Simulation summary

LDA on r2SCAN+rVV10 geometries predicts that an unsupported (101) nanosheet comprising 6 cationic layers of t-HfO2 (P42/nmc) (indexing cell: 3.6 × 3.6 × 5.2 Å, surfaces: bare, defects per 45 Å² cell: 2 Lu_Hf and 1 V_O, dopant position: outermost cation layer) (remark: the same calculation in r2SCAN+rVV10 missed its lab check; the doped film is only metastable; includes the doped film's leaving its phase with the dopants in the middle) has a segregation energy from the film's middle (negative if favorable) of -0.114 eV per Lu.